r²SCAN predicts that InP2O2N3 (P21/c) has a heat of formation of -1.1 eV/atom.
r²SCAN gives Ta3W14In2Se (Amm2, No. 38) a heat of formation of 0.0 eV/atom.